At the optB88-vdW level, the BaCa2P2(10-11) surface in P-3m1, no. 164 (3.6 Å slab) (remark: doubtful: it includes the strain energy of another functional's geometry) shows a surface energy of 0.6 J/m2.

According to DFT-PBEsol, a (100) film of SrInAlTe4 (about 12 Å thick (on the ordered crystal's own axes), with S for the outermost Te) has an ionization energy of 5.5 eV.

At the DFT-r2SCAN level, the (110) surface of IrBi2 in C2/m (7.8 Å film) shows a density of states within about 0.2 eV of the Fermi level of 0.545 states/eV per atom.

According to r2SCAN+SOC, a neutral Zn-on-Ir antisite in ZrIr2Zn in Fm-3m (32-atom cell) has a density of states within about 0.4 eV of the Fermi level of 0.226 states/eV per atom.